Computed values

r2SCAN+rVV10 gives a parallel-plate capacitor of wurtzite-type AlN(0001) with both Al(111) plates grounded (6 cation planes thick, fcc Al strained to fit the film, abrupt single-domain model, at the interface that the polarization points away from) (remark: not checked against measurements; an electrode reconstructed) a number of contacts from film N to electrode Al, normalized by interface area of 12.0 per nm², a min. contact length (film N to electrode Al) of 1.91 Å, an average N(film)–Al(electrode) contact distance of 1.92 Å, a number of film–electrode Al–Al contacts per unit area of 1.7 per nm², a shortest interatomic distance between aluminum in the film and aluminum in the electrode of 2.90 Å and a ⟨d⟩ of Al(film)–Al(electrode) contacts of 2.90 Å.
r2SCAN+rVV10 gives a parallel-plate capacitor of wurtzite-type Al0.67Sc0.33N(0001) with both Al(111) plates grounded (8 cation planes thick, ordered alloy with zigzag chains of the rarer cation, fcc Al strained to fit the film, abrupt single-domain model, with 1/3 N removed and 1/3 O added for each outermost cation at its top interface, polarized away from the top interface, at the interface that the polarization points away from) (remark: not checked against measurements) a number of contacts from film N to electrode Al, normalized by interface area of 7.2 per nm², a min. contact length (film N to electrode Al) of 1.95 Å, an average N(film)–Al(electrode) contact distance of 1.95 Å, a number of contacts from film Sc to electrode Al, normalized by interface area of 10.9 per nm², a min. contact length (film Sc to electrode Al) of 2.94 Å and an average Sc(film)–Al(electrode) contact distance of 3.18 Å.
r2SCAN+rVV10 predicts that a wurtzite-type Al0.67Sc0.33N(0001) capacitor with Al-terminated IrAl(001) electrodes at zero bias (8 cation planes thick, ordered alloy with zigzag chains of the rarer cation, CsCl-type IrAl strained to fit the film, abrupt single-domain model, at the interface that the polarization points away from) (remark: not checked against measurements; the electrode is strained by up to 5.7%) has a number of contacts from film N to electrode Al, normalized by interface area of 10.9 per nm², a min. contact length (film N to electrode Al) of 1.87 Å, an average N(film)–Al(electrode) contact distance of 1.94 Å, a number of contacts from film Sc to electrode Al, normalized by interface area of 9.6 per nm², a min. contact length (film Sc to electrode Al) of 2.74 Å and an average Sc(film)–Al(electrode) contact distance of 3.05 Å.
r2SCAN+rVV10 predicts that a wurtzite-type Al0.67Sc0.33N(0001) capacitor with Al-terminated CoAl(001) electrodes at zero bias (8 cation planes thick, ordered alloy with zigzag chains of the rarer cation, CsCl-type CoAl strained to fit the film, abrupt single-domain model, at the interface that the polarization points away from) (remark: not checked against measurements) has a number of contacts from film N to electrode Al, normalized by interface area of 10.9 per nm², a min. contact length (film N to electrode Al) of 1.89 Å, an average N(film)–Al(electrode) contact distance of 1.97 Å, a number of film–electrode Al–Al contacts per unit area of 4.8 per nm², a shortest interatomic distance between aluminum in the film and aluminum in the electrode of 2.83 Å and a ⟨d⟩ of Al(film)–Al(electrode) contacts of 2.85 Å.